1. TiWSi₂O₈ in Imm2, No. 44: MACE-MPA-0 (machine-learned potential) (remark: doubtful: the cell and its end members may not have kept one structure) energy of mixing from WSiO4 and TiSiO4 in the I41md structure 13.65 meV/atom